Q: What does r²SCAN give for Ra2Mn3Sb2O2 (space group I4/mmm)?
A: The Fermi-level DOS including spin-orbit effects is 0.09 per eV per atom.